At the r2SCAN0 level, InAuTi (F-43m) (+2% biaxial strain in the (001) plane) shows a calculated Eg of 1.4 eV.
At the vdW-DF-C09 level, Co4WMoHf6 (I4/mmm) (on the lattice of Al6MoWCo4) shows a calculated Eg of 0.0 eV.
According to AM05, Sc2AgGa3 (Pmm2) has a calculated Eg of 0.0 eV.
At the HSE06 level, V5Ni (P2/m) (+1.5% biaxial strain in the (001) plane) shows a calculated Eg of 0.0 eV.
At the r²SCAN level, scandium monotelluride (P-6m2) shows a calculated Eg of 0.0 eV.
At the HSE06+D3(BJ) level, Pt4S2Se5Te (P3m1) (+1.5% biaxial strain in the (0001) plane) shows a calculated Eg of 0.0 eV.
At the HSE06 level, La3As2Se (Immm) (on the lattice of La3As2S) shows a calculated Eg of 0.0 eV.
At the HSE06 level, ZnHgCd2TeSe2S (Pm) shows a calculated Eg of 0.9 eV.
At the mBJ level, Al2La2SeS3 (Pm) shows a calculated Eg of 1.3 eV.
According to HSE06, Mn2RuC6N6 (P-31m) (remark: not the ground state) has a calculated Eg of 4.4 eV.
At the r²SCAN level, InSc4B2S (P-6m2) shows a calculated Eg of 0.0 eV.
According to BEEF-vdW, Pb4SSe2Te (P2/m) (+1.6% biaxial strain in the (001) plane, other dimensions held) has a calculated Eg of 0.5 eV.
At the HSE06 level, Mg3BeTe3S (Cm) shows a calculated Eg of 2.9 eV.
According to HSE06, Li3NaRb2Cs2S4 (Fmm2) has a calculated Eg of 3.6 eV.
According to B1WC, Li2H6PtO6 (P-3) (-2.25% biaxial strain in the (0001) plane, other dimensions held) has a calculated Eg of 4.4 eV.
At the PBEsol level, ZrTi3S8 (R-3m) (at 1.5 GPa) shows a calculated Eg of 0.0 eV.